First-principles data

Pt(111)/m-HfO₂(010)/Pt(111) MIM stack, Pt atom (bonded to 1 H at 1.58 Å and 9 Pt at 2.68 to 3.08 Å; bonded to the added H; in the electrode's outer plane) at H on O's site (1.7 Å into the monoclinic HfO2(010) from the electrode's outer plane) in a stack by r2SCAN ΔSCF (remark: atoms' shifts narrowly missed their lab check; one small model of the interface) => XPS binding-energy shift of Pt 4f from the same atom's defect-free value 0.41 eV